Q: What does r2SCAN+rVV10 give for a neutral Bi atom on Si's site in hydrogen-covered Si(001) with a (2×1) reconstruction (2.36 nm² cell)?
A: The mean length of the Bi atom's bonds to the host (in the second atomic layer) is 2.72 Å, the mean length of the Bi atom's bonds to the host (in the third atomic layer (between the dimer rows)) is 2.67 Å, the mean length of the Bi atom's bonds to the host (in the third atomic layer (under a dimer row)) is 2.64 Å, the mean length of the Bi atom's bonds to the host (in the fourth atomic layer (between the dimer rows)) is 2.67 Å, the mean length of the Bi atom's bonds to the host (in the fourth atomic layer (under a dimer row)) is 2.62 Å and the mean length of the Bi atom's bonds to the host (in the sixth atomic layer) is 2.64 Å.